{"formula": "Ni2Cu2InSb", "sg": "P-6m2", "xc": "r2SCAN meta-GGA", "density of states N(E) averaged over approximately E_F ± 0.2 eV [states/eV per atom]": 0.236}
{"formula": "Pd2AuCuSn4", "sg": "P-3m1", "case": "lattice fixed to that of Co2AuCuSn4", "xc": "HSE06 hybrid DFT", "density of states N(E) averaged over approximately E_F ± 0.2 eV [states/eV per atom]": 0.261}
{"formula": "Sc6AlGaO2", "sg": "Fmmm", "case": "-1.5% uniaxial strain along [010]", "xc": "r2SCAN meta-GGA", "density of states N(E) averaged over approximately E_F ± 0.2 eV [states/eV per atom]": 0.518, "ΔE vs. the undeformed cell [meV per atom]": 2.416, "axial stress under uniaxial loading (tensile positive) [GPa]": -3.110}
{"formula": "UCo4Sn", "sg": "F-43m", "xc": "PBEsol+SOC", "density of states N(E) averaged over approximately E_F ± 0.2 eV [states/eV per atom]": 1.222}
{"formula": "TiNb2Si2", "sg": "P4/mbm", "case": "-0.75% equibiaxial strain in (001)", "xc": "DFT-LDA", "density of states N(E) averaged over approximately E_F ± 0.2 eV [states/eV per atom]": 0.287}
{"formula": "MoW2Se3Te3", "sg": "P3m1", "case": "at p = 1 GPa", "xc": "r2SCAN+rVV10", "density of states N(E) averaged over approximately E_F ± 0.2 eV [states/eV per atom]": 0.333}
{"formula": "TaCrW2C3", "sg": "R3m", "case": "lattice fixed to that of TaNbW2C3", "xc": "v2-sregTM", "density of states N(E) averaged over approximately E_F ± 0.2 eV [states/eV per atom]": 0.671}
{"formula": "MoCo2CuAl4", "sg": "R-3m", "xc": "rSCAN", "density of states N(E) averaged over approximately E_F ± 0.2 eV [states/eV per atom]": 0.684}
{"formula": "Ta4IrZn3", "sg": "Pmmm", "xc": "DFT-LDA", "density of states N(E) averaged over approximately E_F ± 0.2 eV [states/eV per atom]": 0.520}
{"formula": "Sc4Ag2HgAl", "sg": "R-3m", "xc": "DFT (PBEsol)", "density of states N(E) averaged over approximately E_F ± 0.2 eV [states/eV per atom]": 0.903, "arithmetic mean of the Voigt and Reuss shear moduli [GPa]": 32.08, "aggregate Young's modulus Y (VRH) [GPa]": 85.93, "elastic stiffness c11 [GPa]": 151.0, "elastic stiffness c12 [GPa]": 65.27, "elastic stiffness c13 [GPa]": 51.08}
{"formula": "SnV2S5Te", "sg": "P3m1", "case": "lattice fixed to that of SnMo2S5Te", "xc": "MS2", "density of states N(E) averaged over approximately E_F ± 0.2 eV [states/eV per atom]": 0.114, "near-E_F spin polarization [%]": 63.04, "largest on-site spin moment [μB]": 1.161}
{"formula": "TiPt2CoGe2", "sg": "P-6m2", "xc": "r2SCAN meta-GGA", "density of states N(E) averaged over approximately E_F ± 0.2 eV [states/eV per atom]": 0.606, "near-E_F spin polarization [%]": -11.22, "largest on-site spin moment [μB]": 1.647}
{"formula": "WMoP2As2", "sg": "Cm", "case": "+2.25% biaxial strain in the (010) plane", "xc": "r2SCAN meta-GGA", "density of states N(E) averaged over approximately E_F ± 0.2 eV [states/eV per atom]": 0.157, "ΔE vs. the undeformed cell [meV per atom]": 17.16, "mean in-plane stress σ_∥ (positive = tensile) [GPa]": 7.525}
{"formula": "Ta4Fe5Ge", "sg": "P4/mmm", "xc": "r2SCAN meta-GGA", "density of states N(E) averaged over approximately E_F ± 0.2 eV [states/eV per atom]": 0.753, "near-E_F spin polarization [%]": 17.36, "largest on-site spin moment [μB]": 2.165}
{"formula": "Ti4CrS4", "sg": "I4/m", "case": "lattice fixed to that of V4CrS4", "xc": "r2SCAN meta-GGA", "density of states N(E) averaged over approximately E_F ± 0.2 eV [states/eV per atom]": 0.356}
{"formula": "hcp Cr", "xc": "r2SCAN meta-GGA", "density of states N(E) averaged over approximately E_F ± 0.2 eV [states/eV per atom]": 1.249, "⟨v_F⟩ [10⁵ m/s]": 3.655, "ΔE vs. BCC [meV per atom]": 466.7}